With GGA-PBE, we obtain for Al₂YLaO₆ [P4/mmm] (remark: doubtful: it includes the strain energy of another functional's geometry) a formation energy from the elements of -3.20 eV per atom.